1. lithium antimonide (Li3Sb) (#225): GLLB-SC hole mass (harmonic mean over directions) 0.313 m_e